DFT results

| Formula | System | Method | Remark | Result |
|---|---|---|---|---|
| clean Si0.75Ge0.25(001)-2×1 | band of the symmetric Ge-H stretch of GeH3 bonded to Si (one mode per cell) at the reacting site after the step GeH4(g) → GeH3* + H* (at the two atoms of one dimer (bare Si and bare Si)), supercell cross-section 2.4 nm² | r2SCAN+rVV10 | the product may have lower forms | ⟨d⟩ of the stretching bonds 1.533 Å; Cartesian spring constant between the bonded atoms along the internuclear axis 15.4 eV/Å² |
| dried a-SiO2 with strained, exposed Si and 1.4 × 10¹⁴ free OH groups per cm² | band of the antisymmetric Hf-Cl stretch of Cl bonded to Hf (2 modes per cell) at the reacting site after the step O-H* + HfCl4 → O-HfCl3* + HCl, supercell cross-section 1.5 nm² | PBEsol | one small patch, and a learned potential made the glass; the product may have lower forms | ⟨d⟩ of the stretching bonds 2.307 Å |
| pristine α-Al2O3(0001) | band of the antisymmetric C-H stretch of CH3 bonded to Si (the higher in wavenumber of 2 such; 3 modes per cell) at the reacting site after the step SiMe3(NMe2) → SiMe3* + NMe2*, supercell cross-section 1.4 nm² | PBEsol | the product may have lower forms | ⟨d⟩ of the stretching bonds 1.099 Å |
| β-Si3N4(0001) with surface densities of 6.0 nm⁻² for NH2 and 6.0 nm⁻² for NH | band of the antisymmetric Si-N stretch of N bonded to Hf and two Si (one mode per cell) at the reacting site after the step N-H* + Hf(OMe)4 → N-Hf(OMe)3* + MeOH, supercell cross-section 1.5 nm² | r2SCAN+rVV10 | the product may have lower forms | ⟨d⟩ of the stretching bonds 1.686 Å; Cartesian spring constant between the bonded atoms along the internuclear axis 21.7 eV/Å²; portion of the band attributable to the stated motion 72 % |